According to PBE, a neutral N vacancy (site 2 of 4) in Ge3N4 [P31c] (28-atom cell) has an average outward movement of the atoms coordinating the defect site of -0.083 Å and a maximum atomic displacement in the host lattice of 0.088 Å.